First-principles data

[r2SCAN on HSE06 geometries] wurtzite GaN (space group P63mc), Mg on Ga's site next to P on N's site, charge 0, spin 1/2, about C3v symmetry, nucleus: Ga with 4 N at 1.94 to 1.95 Å, 4.6 Å from the atom with the most spin, mean of 6 alike: quadrupole coupling eQVzz/h of ⁶⁹Ga = 2.57 MHz, net spin on the atom (in its Voronoi cell) = 0.001 electrons
[r2SCAN on HSE06 geometries] β-Ga2O3 (space group C2/m), Ta on Ga's site, charge +1, spin 1/2, on the Ga site with 6 O at a mean 2.00 Å, about Cs symmetry, nucleus: Ga with 6 O at 1.91 to 2.08 Å, 3.14 Å from the atom with the most spin, mean of 2 alike (remark: sensitive to the k-mesh): quadrupole coupling eQVzz/h of ⁶⁹Ga = 7.30 MHz, net spin on the atom (in its Voronoi cell) = 0.023 electrons
[DD-PBE0 on HSE06 geometries] wurtzite AlN (space group P63mc), (Ga_Al–Zn_Al) defect complex, charge +1, spin 1, about Cs symmetry, nucleus: Ga with 4 N at 1.92 to 1.98 Å, part of the defect, 4.93 Å from the atom with the most spin: quadrupole coupling eQVzz/h of ⁶⁹Ga = 20.5 MHz, net spin on the atom (in its Voronoi cell) = -0.002 electrons